Computed values

With r2SCAN, we obtain for 3C-SiC:Zn (F-43m, [Zn] = 1.5×10²¹ cm⁻³, 3.12% of Si sites) (neutral impurities periodically arranged on sites of -43m symmetry, cell dimensions from r2SCAN for the undoped crystal) (remark: not checked against measurements) a mean nearest-neighbour distance of zinc of 2.039 Å, a distance of Zn from the ideal lattice position of 0.00 Å, a net magnetic moment per dopant of 2 μB and an average bond length of the replaced host atom before doping of 1.887 Å.

Calculations on 3C-SiC (F-43m) with Zn on 1.56% of the C sites (7.6×10²⁰ cm⁻³) (periodic array of neutral dopants, at the undoped r2SCAN lattice, site symmetry -43m) with r2SCAN (remark: not checked against measurements) yield a mean nearest-neighbour distance of zinc of 2.154 Å, a distance of Zn from the ideal lattice position of 0.00 Å, a net magnetic moment per dopant of 2.03 μB and an average bond length of the replaced host atom before doping of 1.887 Å.